non-crystalline GeO2, one H2O molecule, at one cell's bottleneck, in a ring of 11 Ge and 11 O atoms, centred 2.18 Å from the nearest atom of the undisturbed glass, closest contact H to O 1.89 Å, at the transition state by r²SCAN+rVV10 (remark: a learned potential made the glass) => harmonic wavenumber of the guest with the glass held still (highest mode) 3780 cm-1, harmonic wavenumber of the guest with the glass held still (2nd highest mode) 3670 cm-1, harmonic wavenumber of the guest with the glass held still (3rd highest mode) 1600 cm-1, harmonic wavenumber of the guest with the glass held still (4th highest mode) 650 cm-1, harmonic wavenumber of the guest with the glass held still (5th highest mode) 560 cm-1, harmonic wavenumber of the guest with the glass held still (6th highest mode) 350 cm-1